Computed values

Formula & Space group & Case & Functional & Remark & Formation energy E$_{f}$ [eV] \\
\hline
trigonal Ta$_{6}$NbVC$_{4}$ & No. 156 & neutral vacant C site (site 2 of 4), vs. pure elements, 48 atoms/cell & r2SCAN+D3(BJ)-ATM & doubtful: it includes the strain energy of another functional's geometry & 3.21 \\
TiNb2Pt & P42/mmc & neutral Nb-on-Ti antisite, 32-atom cell, from the pure elements & r2SCAN meta-GGA & - & 0.35 \\
BaFe2Al9 & P6/mmm & neutral Al vacancy (2-fold site), 24-atom cell, from the pure elements & PET-OMat-S (machine-learned potential) & - & 2.48 \\
cubic InGa$_{6}$AlN$_{8}$ & No. 216 & neutral vacant N site (next to 1 Al and 3 Ga), vs. pure elements, 32 atoms/cell & r2SCAN meta-GGA & - & 4.58 \\
KTaS5 & P21/c & neutral K vacancy (9-fold site), 56-atom cell, from the pure elements & TM & doubtful: it includes the strain energy of another functional's geometry & 3.66 \\
tetragonal TaNb$_{2}$W$_{5}$ & No. 139 & neutral vacant W site (next to 4 Nb, 2 Ta and 2 W), vs. pure elements, 32 atoms/cell & MS0 & doubtful: it includes the strain energy of another functional's geometry & 3.68 \\
monoclinic Mg$_{2}$Cd$_{5}$ZnS$_{8}$ & No. 8 & neutral vacant S site (site 6 of 8), vs. pure elements, 32 atoms/cell & r2SCAN meta-GGA & - & 3.56 \\
tetragonal BaRhAl$_{6}$ & No. 123 & neutral interstitial Rh, vs. pure elements, 32 atoms/cell & r2SCAN meta-GGA & - & -1.77 \\
monoclinic Y$_{3}$Ni$_{8}$Ag & No. 8 & neutral Y-on-Ni antisite defect (site 2 of 4), vs. pure elements, 36 atoms/cell & r2SCAN meta-GGA & - & 2.64 \\
Rb2MnI6 & Fm-3m & neutral I-on-Mn antisite, 36-atom cell, from the pure elements & r2SCAN meta-GGA & - & 3.09 \\
HfZrTa2Te8 & P-3m1 & neutral Ta vacancy, 36-atom cell, from the pure elements & MACE-MPA-0 (machine-learned potential) & doubtful: it includes the strain energy of another functional's geometry & 1.56 \\
orthorhombic Ag$_{2}$Cu$_{3}$Al$_{8}$ & No. 65 & neutral vacant Al site (11-fold site), vs. pure elements, 26 atoms/cell & HSE06 hybrid DFT & doubtful: it includes the strain energy of another functional's geometry & 0.40 \\